Computed values

We ran HSE12s on ordered Ir4Mg2.5Cd0.5Si (space group #38) and found that its volume is 14.1 Å³ per atom.

When Si4CSn3 (space group #8) is calculated with PBEsol, the volume is 22.2 Å³ per atom.

We ran r2SCAN+D3(BJ) on rhodium niobium oxide (RhNbO4) (space group #13) and found that its volume is 10.9 Å³ per atom.

When intermetallic Ca3PdNi (space group #11) is calculated with PET-OMat-S (machine-learned potential), the volume is 25.3 Å³ per atom.

We ran SevenNet-0+D3(BJ) (machine-learned potential) on thorium nitride iodide (ThNI) (space group #129) and found that its volume is 25.2 Å³ per atom.

We ran r2SCAN on WMo3P6As2 (space group Cm) and found that its volume is 15.3 Å³ per atom.

We ran rVV10 on MnSeF (space group P3m1) and found that its volume is 17.8 Å³ per atom.

When vanadium chromium gallium selenide (V2Cr2GaSe8) (space group #44) is calculated with CHGNet 0.3.0 (machine-learned potential), the volume is 21.5 Å³ per atom.

When Sc4GaC2Sb (space group #187) is calculated with PBEsol, the volume is 17.1 Å³ per atom.

When intermetallic La3YCo2In2 (space group #8) is calculated with r2SCAN, the volume is 26.5 Å³ per atom.

When VPd (space group P4/nmm) is calculated with PBEsol, the volume is 13.8 Å³ per atom.

We ran HSE06 on francium astatide (FrAt) (space group #221) and found that its volume is 55.4 Å³ per atom.

We ran MACE-MPA-0+D3(BJ) (machine-learned potential) on diphosphorus trisulfide (P2S3) (space group #31) (remark: doubtful: it relaxed to a cell whose proportions differ from the given one's by over 8%) and found that its volume is 24.5 Å³ per atom.

When palladium platinum tin sulfide (PdPtSn2S8) (space group #2) is calculated with HSE06+D3(BJ), the volume is 19.5 Å³ per atom.

We ran PBEsol on CoRh2Pd12 (space group C2/m) (remark: doubtful: it relaxed to a cell whose proportions differ from the given one's by over 8%) and found that its volume is 14.2 Å³ per atom.

When In2AlPAs2 (space group #6) is calculated with r2SCAN, the volume is 25.6 Å³ per atom.

We ran r2SCAN+D3(BJ)-ATM on IrSbAs (space group #14) and found that its volume is 19.7 Å³ per atom.

We ran PET-MAD-S 1.6+D3(BJ) (machine-learned potential) on Al3B5N5P3 (space group #8) and found that its volume is 10.8 Å³ per atom.

When vanadium nickel silicide (VNiSi) (space group #62) is calculated with MACE-MPA-0 (machine-learned potential), the volume is 12.2 Å³ per atom.

When ScZr2Zn3 (space group P4/mmm) is calculated with PBEsol, the volume is 17.8 Å³ per atom.

When Al3BAs4 (space group #8) is calculated with rev-vdW-DF2, the volume is 20.8 Å³ per atom.

We ran MS0 on intermetallic Sc3Ti3FeBi2 (space group #189) (remark: doubtful) and found that its volume is 20.8 Å³ per atom.

When nickel gold tin antimonide (NiAuSn8Sb10) (space group #65) is calculated with PBEsol, the volume is 26.6 Å³ per atom.

We ran PBEsol on ordered Cu2HgSiS2Te0.5Se1.5 (space group #1) and found that its volume is 20.9 Å³ per atom.